Computed values

## CuCoSnSe₄ in Imma, orthorhombic
hybrid DFT (HSE06) results
cell volume per atom: 20.9 A^3/atom

## Rb₂SrF₂I₂ in I4/mmm, tetragonal
PBEsol+D3 results
cell volume per atom: 30.1 A^3/atom